* Zn_Hf near the a-HfO2/a-InGaZn4O7 interface, within a-HfO2, 1.7 Å beyond interface 1, first shell of 7 O: HSE06 (remark: one site in one model; shallow levels aren't counted; includes a wider rearrangement of the stack) stable charge state q at EF = EV (amorphous InGaZn4O7) -1 e, equilibrium defect charge in the n-type limit, EF = EC of amorphous InGaZn4O7 -2 e